{"compound": "LiMnP", "space_group": "P-62m", "method": "DFT (r2SCAN)", "largest atomic moment [μB]": 4.07, "magnetisation [T]": 0.00, "lead of parallel spins over the best other order [meV per magnetic atom]": -260}
{"compound": "PdRuMoO6", "space_group": "C2/c", "method": "DFT (r2SCAN)", "net magnetic moment [μB/atom]": 0.00}
{"compound": "calcium titanium rhenium oxide (Ca₂TiReO₆)", "space_group": "P2₁/c", "method": "hybrid DFT (HSE06)", "formation energy [eV/atom]": -2.72}
{"compound": "Mn-Cu compound Mn₂Cu", "space_group": "I4/mmm", "method": "DFT (r2SCAN)", "density [g/cm³]": 7.18, "cohesive energy [eV/atom]": 3.57, "states at Fermi level [per eV per atom]": 0.256}
{"compound": "Ca-Sc-Ni compound CaSc₂Ni", "space_group": "Pmc2₁", "method": "DFT (r2SCAN)", "formation energy [eV/atom]": -0.18}
{"compound": "Cu₄GeO₆", "space_group": "C222", "method": "r²SCAN+U+rVV10", "density [g/cm³]": 5.72}
{"compound": "Ce3EuErN5", "space_group": "P-1", "method": "DFT (r2SCAN)", "remark": "4f moments left out; the magnetic order is undecided", "largest atomic moment [μB]": 6.51, "magnetisation [T]": 0.62, "size of the spin polarisation at Fermi level [%]": 78, "lead of parallel spins over the best other order [meV per magnetic atom]": 2}
{"compound": "barium iron titanium oxide (BaFe₂TiO₆)", "space_group": "C2/c", "method": "r²SCAN+U", "net magnetic moment [μB/atom]": 0.00}